Computed values

r2SCANh run on Ca3Ag8NiV16O48 (#75) finished: calculated band gap = 2.38 eV
HSE06 run on MgFeGe2O6 (R3) finished: calculated band gap = 2.95 eV
HSE06 run on (COS)(CO2)7 (#146) finished: calculated band gap = 6.62 eV
HSEsol run on MgAl4O7 (#15) finished: calculated band gap = 6.15 eV